compound  system  theory  remark  log10 of the ratio of the uptake rate on Mo(110) to that on SiO2 at 250 °C
bare molybdenum(110) versus amorphous SiO2, OH coverage 4.1 nm⁻²  initial uptake of MoOCl4 after the inhibitor butanal (100 Pa; a layer with a one-molecule gap in each cell wherever it stays), at 10 Pa precursor  transition-state theory on optB88-vdW//r2SCAN+rVV10 (no better than guessing on published processes)  r2SCAN+rVV10 missed its lab check on sticking probabilities; first steps on ideal surfaces, not a film's selectivity; one patch of a glass that a learned potential made; the slab has a lower form; this approach missed its lab check on selectivity; uptake on Mo(110) is rough  0.4